DFT results

Within HISS, Ru on the Ti site in rutile TiO₂ (spin-polarized, total moment 2 μB at charge state 0 and 1 μB at charge state -1) (remark: depends on the cell's size) is found to have a configuration coordinate displacement ΔQ for the 0/-1 transition of 1.07 amu^½ Å and a largest atomic displacement between the 0 and -1 charge states of 0.06 Å.